| compound | symmetry | method | density of states within about 0.4 eV of the Fermi energy [states/eV per atom] |
|---|---|---|---|
| WCoP | Pnma | WC | 0.635 |
| MoTaTe4 | P-6m2 | LDA | 0.447 |